AlSb (F-43m) (+1% biaxial strain in the (111) plane) was studied in r²SCAN+SOC (remark: doubtful), where its mean electron effective mass equals 0.18 m_e. When unstrained AlSb (zincblende, F-43m) is measured, the electron mass is 0.39 m_e (X minimum).

Within PBE, delafossite AgTaN2 is found to have a formation energy of -0.46 eV/atom.

Within PBEsol, ordered Cu2Ge0.5Si0.5Sb2 (Amm2, orthorhombic) is found to have a density of 7.087 g/cm³, a mean distance to the nearest neighbour of 2.426 Å, a lattice constant a of 10.31 Å, a lattice constant b of 3.125 Å, a lattice constant c of 12.25 Å and a mean distance from the Cu site to its first shell of neighbours of 2.749 Å.

Within r2SCAN, TaTiRu2 (P4/mmm, tetragonal) (+3% shear strain between [110] and [001]) is found to have a mean Fermi velocity of 3.489 10⁵ m/s, an energy relative to the unstrained cell of 4.094 meV/atom and a shear stress of 2.886 GPa.

PbSnTe2 (R-3m, rhombohedral) was studied in PW91, where its theoretical smallest direct gap equals 0.289 eV.

Cd2MgS3 (P3m1, trigonal) (+1.2% biaxial strain in the (0001) plane) was studied in PBEsol, where its mean electron effective mass equals 0.16 m_e.

Within PBEsol, cubic perovskite CsCaF3 (Pm-3m, cubic) is found to have a formation energy of -3.47 eV/atom.

Within PBEsol, TiIrO4 (Cmmm, orthorhombic) (-1% uniaxial strain along [001]) (remark: without LO-TO splitting) is found to have a highest zone-center phonon frequency of 772 cm-1.

Within PBE+SOC, ordered W0.5Mo0.5N (P-3m1, trigonal) (on the lattice of TaMoN2) is found to have a density of states within about 0.2 eV of the Fermi level of 0.472 states/eV per atom.

CsAgO (I4/mmm, tetragonal) (at 2 GPa) was studied in PBEsol, where its theoretical smallest direct gap equals 1.347 eV.

KLiTa2S6 (R3) was studied in PBE, where its formation energy equals -1.10 eV/atom.

Within LDA, ordered Mg0.25Cd0.5Zn0.25Se (Amm2, orthorhombic) (remark: doubtful: it includes the strain energy of another functional's geometry) is found to have a formation energy of -0.72 eV/atom.

Within MACE-MPA-0 (machine-learned potential), Ca2In2O5 (Ima2, orthorhombic) (-1% biaxial strain in the (001) plane) is found to have a volume of 14.5 Å³/atom.

A sheet of MoS2 was studied in RPBE (remark: without LO-TO splitting), where its highest zone-center phonon frequency equals 453 cm-1.

Within PBE, BaPbZrHfO6 (Pmmm, orthorhombic) (remark: doubtful: it includes the strain energy of another functional's geometry) is found to have a formation energy of -2.93 eV/atom.

TaScS2 (P-6m2, hexagonal) was studied in TPSS (remark: doubtful: it includes the strain energy of another functional's geometry), where its formation energy equals -0.98 eV/atom.